AgCr2PaO8 (I-4m2) by DFT (r2SCAN) → net spin moment (with spin-orbit coupling) 1.99 μB per formula unit
MnBaO2At (Cmcm) by r²SCAN+U+rVV10 → distance to the next valence band of its spin 0.01 eV